| crystal | symmetry | case | functional | electron affinity [eV] |
|---|---|---|---|---|
| monoclinic LaYS3(100) surface | P21/m | outermost layer S, subsurface Y (out of YS), S (out of YS) and LaS, from the bulk band edges | HSE06 | 4.3 |
| Ba2CuGe2O7 | P-421m | (110) surface, ending in Ba over 2 O, from the bulk band edges | HSE06 | 1.5 |
| monoclinic C10H8Br4CdN2(11-2) surface | P21/c | outermost layer Br (out of HBr2), subsurface C3H3Br (out of C5H4Br), C2NH2 (out of C3NH2), CdC3H2Br (out of CdC4H2Br2), C2NH (out of C3NH2), C5H3Br (out of C5H4Br) and N, from the bulk band edges | HSE06 | 2.7 |
| KAuS5 | Ibam | (010) surface, ending in S over 2 S and AuS2, from the bulk band edges | HSE06 | 3.9 |
| tetragonal BaMnBiF(103) surface | P4/nmm | outermost layer Ba, subsurface MnBiF, from the bulk band edges | r²SCAN+rVV10 | 2.4 |
| tetragonal Ga2Se3(101) surface | I41md | outermost layer half a plane of Ga, subsurface Se, from the bulk band edges | r²SCAN+rVV10 | 3.7 |
| cubic La3YO6(110) surface | Ia-3 | outermost layer LaO3, subsurface 2 La, from the bulk band edges | HSE06 | 0.2 |
| monoclinic SrInF5(110) surface | C2/c | outermost layer F, subsurface F and F, from the bulk band edges | r2SCAN | 5.5 |
| monoclinic La3AlCrS7(001) surface | P21 | outermost layer S, subsurface S and La, from the bulk band edges | r2SCAN | 3.9 |
| monoclinic Cu2B2SeS3(11-1) surface | C2 | outermost layer S, subsurface B, from the bulk band edges | HSE06 | 3.2 |
| T2-MgAl2C2 | P-3m1 | (10-10) surface, ending in half a plane of Mg over AlC, from the bulk band edges | HSE06 | 1.1 |
| tetragonal MnInAlTe4(100) surface | I-4 | outermost layer half a plane of Te, subsurface MnInAl, from the bulk band edges | r²SCAN+rVV10 | 4.7 |
| orthorhombic Mg2PN3(100) surface | Cmc21 | outermost layer Mg, subsurface N, from the bulk band edges | r2SCAN | -0.5 |
| SrCa5O6 | C2/m | (111) surface, ending in SrCaO2 over Ca2O2, from the bulk band edges | HSE06 | -0.6 |
| rhombohedral ordered ZnSe0.25S0.75(10-116) surface | R3m | outermost layer Zn4SeS3, subsurface Zn4SeS3, from the bulk band edges | r2SCAN | 3.8 |
| monoclinic Ag2TeO3(100) surface | P21/c | outermost layer Ag2O, subsurface TeO, from the bulk band edges | HSE06 | 2.8 |